VRe [Pm3̄m] by mBEEF → formation energy per atom -0.44 eV per atom
ZrPtNi₄ [F4̄3m], at 7.5 GPa by PBEsol → lowest optical phonon frequency at Γ (imaginary shown as negative) 130.6 cm^-1
IrPdCuAl [F4̄3m] by HISS → lowest optical phonon frequency at Γ (imaginary shown as negative) 168.3 cm^-1
Pb₂Ge₂STe₃ [R3m], (0001) biaxial strain, ε = +3.6% by HSE06 → computed energy gap 1.07 eV
Zr4V3CrGe4 [C2/m] by HSE06 → mean atomic volume 16.5 Å^3/atom
Mg₃Cd₂ZnTe₆ [P4̄m2] by PBEsol → conduction-band effective mass 0.12 m_0
Mg2CdZnO4 [Cm], +1% biaxial strain in the (001) plane by HISS → computed Eg^dir 3.801 eV
Sn₂Se₂S [Pm] by LDA → mean atomic volume 23.5 Å^3/atom
Ti₂Si₃ [P6₃/mmc] by PET-OMat-S (machine-learned potential) → bulk elastic modulus 109 GPa
NaZnSeH [R3̄m], (112̄0) biaxial strain, ε = +1.5% by M06-SX → computed Eg^dir 3.637 eV
LaPtAsO₆ [P312] by HISS (remark: doubtful) → harmonic mean of the directional hole effective masses 2.937 m_0
Cd₂Mn₃SSe₄ [R3m] by PBEsol (remark: not the ground state) → largest on-site spin moment 4.368 μ_B
CSbO₃ [R3̄m], lattice parameters set to CBiO₃ values by rVV10 → lowest optical phonon frequency at Γ (imaginary shown as negative) -140.9 cm^-1
In₆GaSbAs₆ [R3m] by PET-OMAD-S (machine-learned potential) → mean atomic volume 28.3 Å^3/atom
GaAl₂B₂P₅ [R3m] by LDA → conduction-band effective mass 0.39 m_0
CsVCl6 [F-43m] by AM05 → conduction-band effective mass 3.33 m_0
antiperovskite Mn₃AgN by HSE06 (remark: not the ground state) → lowest optical phonon frequency at Γ (imaginary shown as negative) 146.1 cm^-1
NiAu₈ [I4/mmm] by EAM (force field) → c44 48.67 GPa, νH 0.410, polycrystalline longitudinal elastic wave velocity vl 3.389 km s⁻¹, polycrystalline transverse sound velocity 1.326 km s⁻¹, Debye temperature from elastic wave velocities 176.3 K
Hf2PbSiO8 [Cmm2] by HSE06+BSE → refractive index at 589 nm including excitonic effects 2.217
Heusler TiCu₂Al by r2SCAN → electrical resistivity at 300 K 15.6 μΩ·cm
RbLiCdO2 [C2/m], +2% biaxial strain in the (001) plane by r2SCANh → computed energy gap 2.39 eV
CaYGaSi [Amm2] by HSE03 → DOS within ~0.2 eV of EF 0.501 states/eV per atom
SrTe₂ [C2/c] by r2SCAN → mean atomic volume 36.9 Å^3/atom
ZrS2 [P63mc], +3.6% uniaxial strain along [0001], other dimensions held by MS-B86bl → computed energy gap 1.42 eV; vs measured: unstrained ZrS2 (C6, P-3m1): band gap = 1.68 eV (indirect)
Mn₃Sn₂Al [Cmmm] by r2SCAN+rVV10 (remark: not the ground state) → magnetization M 1.74 Bohr magnetons per atom
CrB-type ScSi by PBEsol → electrical resistivity at 300 K 17.2 μΩ·cm; vs measured: resistivity = 30 μΩ cm (293 K)
IrPTe [P2₁3] by PBEsol → conduction-band effective mass 0.58 m_0
Ga₃B₂NP₄ [R3m] by PBEsol+D3(BJ) (remark: doubtful: it includes the strain energy of another functional's geometry) → formation energy per atom -0.20 eV per atom
MgCdO₂ [Pmmn] by r2SCAN → polycrystalline transverse sound velocity 3.541 km s⁻¹, Debye temperature from elastic wave velocities 523.8 K
TiAgCuSn [F-43m] by PET-OMat-S (machine-learned potential) → formation energy per atom 0.06 eV per atom
Ti₄GeSi₇ [P4mm], lattice parameters set to W₄GeSi₇ values by MS-PBEl → computed energy gap 0.00 eV
Mg₄ZnS₂Se₃ [Imm2], (001) biaxial strain, ε = +0.75% by HISS → computed Eg^dir 4.077 eV